| compound | symmetry | case | theory | remark | result |
|---|---|---|---|---|---|
| an O vacancy near the interface of orthorhombic Hf0.5Zr0.5O2(100) on amorphous SiO2 | - | 0.3 Å into the orthorhombic Hf0.5Zr0.5O2 from interface 1, total charge +2, reaction: H in the O vacancy + H on a nearby anion → the vacancy + H2 | HSE06 | one path at one site in one model; an end point may not be fully relaxed; more than one step, with one saddle converged; not checked against measurements | forward energy barrier 0.23 eV |
| lone hydrogen adatom on monolayer WSe2 | - | - | r2SCAN+rVV10 | - | nearest-neighbor Se distance at the saddle point of the minimum-barrier hop 1.76 Å; h_TS of the easiest hop (zero at the clean surface's outermost atom) -0.30 Å; Bader charge at the transition state for the most favourable hop -0.07 e; adatom spin moment magnitude (Hirshfeld) at the lowest-barrier hopping saddle point 0.02 Bohr magnetons |
| near-interface N vacancy in Si2N2O/Si(001) | - | 1.4 Å into the amorphous Si2N2O from interface 1, total charge +2, reaction: H in the N vacancy → the vacancy + H on a nearby anion | r2SCAN + harmonic transition-state theory | one path at one site in one model; the products have a lower arrangement; only H's modes are counted; no tunnelling; not checked against measurements | k_r,H/k_r,D at 125 °C 4.6; k_r,H/k_r,D at 400 °C 2.5 |
| Ru(CH2CHCHCH)(CO)3* on Ru(0001) | - | - | optB88-vdW//rev-vdW-DF2 | the same calculation in rev-vdW-DF2 missed its lab check | reaction energy to form it from solid ruthenium and gaseous CH4, H2O and H2 6.21 eV |
| W adatom (single) on W(110), top layer W_3Ta in composition | - | - | r2SCAN+rVV10 | the added element's arrangement is assumed | nearest-neighbor W distance at the saddle point of the minimum-barrier hop 2.36 Å; h_TS of the easiest hop (zero at the clean surface's outermost atom) 1.82 Å; Bader charge at the transition state for the most favourable hop -0.26 e; adatom spin moment magnitude (Hirshfeld) at the lowest-barrier hopping saddle point 0.00 Bohr magnetons |
| one Cu atom on a free-standing trigonal-prismatic (1H) NbS2 monolayer lacking one S atom in the upper face and the S atom directly beneath it | - | - | rev-vdW-DF2 | not checked against measurements | trans-sheet penetration energy barrier measured from the as-landed position 1.22 eV |
| InGaZnO4 (amorphous, low density, 4.75 g/cm³) | - | O atom (bonded to 2 In and 1 Zn at 1.91 to 2.18 Å), quenched structure 3, no defects | r2SCAN with semicore states | such values missed their lab check; a learned potential made the glass; the sign means little, as η is near 1 | nuclear quadrupole coupling constant C_Q of ¹⁷O -3.24 MHz |
| gas-phase reaction [Cu(iPr-fmd)]2 → 2 Cu(iPr-fmd) | - | iPr-fmd: N,N'-diisopropylformamidinato | ωB97M-V//PBE0-D3(BJ) | not checked against measurements; the functionals disagree widely | 298 K dissociation enthalpy 440.9 kJ mol⁻¹; Gibbs free energy of reaction at 298 K and 1 bar 374 kJ mol⁻¹; Gibbs free energy of reaction at 500 K and 1 bar 328 kJ mol⁻¹; Gibbs free energy of reaction at 700 K and 1 bar 284 kJ mol⁻¹ |
| reversible dissociation of C5H11NO2S(aq) to C5H10NO2S⁻(aq) and H⁺(aq) | - | ligand, in any protonation state: L-methioninate | PBE0-D3(BJ)/SMD//B3LYP-D4 with 12 explicit outer waters | the method's mean absolute error on like measurements is 1.6 log units | pK_a at 25 °C 8.7 |
| gas-phase dissociation SiF3(OEt) → SiF2(OEt) + F | - | - | ωB97M-V//ωB97X-D3(BJ) | not checked against measurements | D_0 7.06 eV |
| hydroxylated (101) face of α-cristobalite SiO2 with 4.9 OH nm⁻² present as single silanols | - | band of the Hf-O stretch of OH bonded to Hf (the 3rd highest in wavenumber of 3 such; 2 modes per cell) at the reacting site before the step Hf-O-H* + SiCl4 → Hf-O-SiCl3* + HCl (earlier: HfCl4 binds at O-H and loses Cl as HCl, then H2O replaces the grafted group's Cl with OH, releasing HCl (three times)), lateral cell size 1.6 nm² | r2SCAN+rVV10 | - | average bond length for the stretching mode 2.013 Å; bond-projected interatomic force constant in Cartesian coordinates 15.4 eV/Å²; share of the assigned vibration in the band 62 % |
| aqueous cleavage of the B-N bond of B(NH2)(OH)-NHB(NH2)2 (a cluster model of boron nitride) by OH⁻ | - | 3 added explicit waters, c(etchant) = 1 mol/L, along the associative path | LC-ωPBE-D3(BJ)/SMD//B3LYP-D4 | this method missed its lab check | Gibbs energy change ΔG for forming the prereaction complex from the separated reactants at 25 °C 30.0 kJ mol⁻¹; G_rel of the 1st TS (forming B–O bond, 25 °C, zero at separated reactants) 90.2 kJ mol⁻¹; free energy of intermediate 1 (adduct) at 25 °C with respect to the separated reactants 45.9 kJ mol⁻¹; G_rel of the 2nd TS (H transfer, 25 °C, reference: reactants at infinite separation) 60.5 kJ mol⁻¹; Gibbs free energy of the second intermediate (adduct) relative to the separated reactants at 25 °C 51.8 kJ mol⁻¹; free energy of the third transition state (B-N bond breaking) with respect to the isolated reactants at 25 °C 57.7 kJ mol⁻¹ |
| Al- and Ta-codoped o-HfO2 (Pca2₁), Al at 6.25% and Ta at 6.25% of the cation sublattice | - | zero external stress, random alloy modelled by one Hf28Al2Ta2O64 SQS | LDA | not checked against measurements | lattice constant a 5.178 Å; unit-cell dimension along the b axis 4.941 Å; lattice constant c 4.975 Å |
| Pd monomer on bare GaN(10-10) | - | - | transition-state theory on r2SCAN+rVV10 | this method missed its lab check on barriers | adatom hop rate per path along the easy diffusion direction at 25 °C 38000 s⁻¹; adatom hop rate per path along the easy diffusion direction at 100 °C 1.4e+06 s⁻¹; adatom hop rate per path along the easy diffusion direction at 250 °C 8.1e+07 s⁻¹; adatom hop rate per path along the easy diffusion direction at 400 °C 7.8e+08 s⁻¹ |
| cubic Y2O3 | Ia-3 | As dopant on an O site | r2SCAN with HSE06 band edges | the host's gap may be too narrow; this method missed its lab check | (+1/-1) CTL above the VBM 3.41 eV; (+1/-1) CTL below the CBM 2.25 eV |
| Ni5Al3 | Cmmm | Cl dopant on an Al site, Al(2b) site, setting with a < b | r2SCAN + defect scattering theory | not checked against measurements | isotropic average of the dilute-limit defect resistivity per at.% 32.6 μΩ cm per at.%; specific residual resistivity along the a axis (dilute limit) 27.6 μΩ cm per at.%; dilute-limit defect resistivity per at.% for current along b 50.3 μΩ cm per at.%; residual resistivity increase per at.% of defects along [001], dilute limit 19.7 μΩ cm per at.% |
| [In(NH3)5(H2O)]³⁺(aq) + NH3(aq) ⇌ [In(NH3)6]³⁺(aq) + H2O | - | - | PBE0-D3(BJ)/SMD//B3LYP-D4 with 12 explicit outer waters | the same calculation in ωB97M-V/SMD missed its lab check; the method's mean absolute error on like measurements is 2.2 log units | log₁₀ K_bind (25 °C) 1.2 |
| Al atom dissolved interstitially in amorphous Al3O3N | - | defect charge +1, energetically preferred site of each cell, arithmetic mean over cells | r²SCAN | a learned potential made the glass | Bader charge of Al 2.07 e; total magnetization 0 Bohr magnetons |
| B-Ta2O5 | - | Pd in an interstitial position | r2SCAN with HSE06 band edges | a further charge may be stable; a lower state may be missing | most positive thermodynamically stable charge state 4 e; lowest thermodynamically stable charge state 0.00 e |
| silicon nitride wet-etch step in which aqueous F⁻ with NH4⁺ breaks the Si-N bond of the model cluster Si(OH)3-N(SiH3)2 | - | 3 more waters included explicitly, 1 mol dm⁻³ etchant with its components already associated, proceeds associatively | PBE0-D3(BJ)/SMD//B3LYP-D4 | this method missed its lab check | Gibbs free energy of the product complex relative to the separated reactants at 25 °C -3.1 kJ mol⁻¹ |
| HBr-adsorbed InP(110) (surface density 0.7 HBr nm⁻², no preadsorbed species) | - | lateral cell area of 1.47 nm² | r2SCAN+rVV10 | - | initial-state mean Bader charge of the surface indium atoms that go on to bond 1 added Br 0.87 e; q_In from Bader analysis, averaged over surface In with 1 bonded added Br, after modification 1.08 e; initial mean bond distance to back-bonded P neighbors, intact bonds, for surface In that takes up 1 added Br 2.512 Å; ⟨d(In–P)⟩ of the intact back bonds after modification for surface In bonded to 1 of the added Br atoms 2.569 Å |
| Al_Si in TiSi2(111) (C54 phase, Si termination, depth 3.1 Å) | - | shortest axis a, longest axis c | RPBE on rescaled rev-vdW-DF2 geometries | the same calculation in rev-vdW-DF2 missed its lab check on pure metals; the clean surface is partly reconstructed | substitutional energy of Al at the Si site (μ_Al and μ_Si from the pure solids) 0.18 eV; segregation energy ΔE_seg referenced to a like site 4.4 Å beneath the surface (negative values favour this site) -0.10 eV |
| otherwise hydrogen-terminated Si(001) 2x1 surface with rebonded SB-type steps | - | reaction SiH3CH3(g) → SiH2CH3* + H* (dissociative adsorption) at the two atoms of the upper terrace's last dimer (bare Si and bare Si), 4.73 nm² slab cell | rev-vdW-DF2//r2SCAN+rVV10 | r2SCAN+rVV10 missed its lab check on barriers | energy barrier measured from the adsorbed state 0.23 eV; apparent barrier referenced to separated reactants -0.10 eV; activation energy for the back reaction 2.01 eV; overall energy barrier (largest rise from any state to a later one) 0.23 eV |
| F⁻-induced Si–N bond scission in Si(OH)3-NH2 (a cluster representing silicon nitride) in water | - | no further explicit waters, etchant at 1 mol/L, associative path | LC-ωPBE-D3(BJ)/SMD//B3LYP-D4 | this method missed its lab check; the change with temperature is unreliable; with so few waters the separated reactants lie too high, so the etchant seems too reactive; ωB97M-V's Si-N barriers are far below those from measured etch rates | log10 of the pseudo-first-order Eyring rate constant per bond in s⁻¹ at 80 °C and 1 mol/L etchant 4.1 |
| Cu | Fm-3m | adsorbed atomic Cl on the (100) surface, unreconstructed, with the step along [011], on the vicinal (9 -1 1) surface with terraces 11.4 Å wide, one Cl per 7.6 Å of step, with Cl at the step, bonded to 2 Cu of the step's edge and 2 Cu of the terrace | PBEsol | - | height relative to the unrelaxed step edge 1.60 Å; in-plane offset Δx from the unrelaxed step edge in the step-down direction -1.15 Å; minimum Cl-Cu distance 2.37 Å |
| electron-induced cleavage of a free TaF2(OH) molecule into neutral TaF2, the OH⁺ fragment ion and 2 outgoing electrons | - | - | CCSD(T)//ωB97X-D3(BJ) | not checked against measurements; a ground state's spin is unsure | thermodynamic threshold (T = 0 K) 18.52 eV |
| m-HfO2 | - | vanadium dopant on a Hf site, most favourable atomic arrangement for each defect charge | r²SCAN | not checked against measurements | relaxation volume in charge state +1 with the Fermi level at the valence band maximum -6.1 Å^3; relaxation volume at charge +1, Fermi level at the bottom of the conduction band -5.3 Å^3; ∂E^f/∂ε_biax, (001) plane, tensile ε > 0, q = +1, E_F = VBM 175 meV/%; strain derivative of the defect formation energy under uniaxial tension along [100], charge state +1, Fermi level at the VBM 79 meV/% |
| Ag in place of one Al atom 2.1 Å below the Al/Co-terminated CoAl(110) surface | - | - | r2SCAN+rVV10 on rescaled rev-vdW-DF2 geometries | the same calculation in rev-vdW-DF2 missed its lab check on pure metals; the slab may have a lower magnetic state | substitutional energy of Ag at the Al site (μ_Ag and μ_Al from the pure solids) 3.41 eV; segregation energy ΔE_seg referenced to a like site 4.1 Å beneath the surface (negative values favour this site) 0.11 eV |
| CuAl | C2/m | Al on Cu's site paired with interstitial Cu, lowest such form found, cell with β = 125° | r2SCAN + dilute-defect thermodynamics with r2SCAN vibrations | not checked against measurements | log10 of the equilibrium defect concentration per lattice site at 400 °C in the stoichiometric crystal -5.9; log10 c_eq (per lattice site) at 400 °C, Al-rich by 0.2 at.% -5.3; log10 c_eq (per lattice site) at 400 °C, Cu-rich by 0.2 at.% -6.4 |
| gas-phase reaction AgCl(CNMe) → AgCl + CNMe | - | CNMe: methyl isocyanide | ωB97M-V//PBE0-D3(BJ) | not checked against measurements | enthalpy of bond dissociation at 298 K 145.6 kJ mol⁻¹; Gibbs free energy of reaction at 298 K and 1 bar 102 kJ mol⁻¹; Gibbs free energy of reaction at 500 K and 1 bar 71 kJ mol⁻¹; Gibbs free energy of reaction at 700 K and 1 bar 40 kJ mol⁻¹ |
| HfCl4 adsorbed on Ge(100)-(2×1) with one OH and one H per dimer, all OH on the same side of the row | - | coverage 0.78 per nm², reacted: split into HfOHCl3 (with OH from the surface, on O) and Cl (on Ge), 1 Hf-Cl bond opened | r2SCAN+rVV10 | not checked against measurements; other products may be lower | ΔE_ads, reactive, from the gas phase (exothermic < 0) -1.74 eV |
| adsorbate-free, TiO2-terminated (001) slab of tetragonal SrTiO3 | - | etch step *TiF + HF(g) → *TiF-F + H (on 1 O) (HF splitting its H-F bond; once the site has reacted with 1 HF), lateral cell area of 1.21 nm² | transition-state theory on rev-vdW-DF2//r2SCAN+rVV10 | not checked against measurements; a barrierless path may exist; a higher saddle may lie on the way; a lower path may exist; a surface atom is also pulled from its site | log10 of the rate of passing over the activation barrier in s⁻¹ per available site, gas reactant at 1 Torr, 250 °C 1.2; log10 of the rate of passing over the activation barrier in s⁻¹ per available site, gas reactant at 1 Torr, 600 °C 1.6; log10 of the kinetic constant in s⁻¹ for the adsorbed molecule passing over the barrier at 25 °C -3.4; log10 of the kinetic constant in s⁻¹ for the adsorbed molecule passing over the barrier at 250 °C 3.6; log10 of the kinetic constant in s⁻¹ for the adsorbed molecule passing over the barrier at 600 °C 7.2 |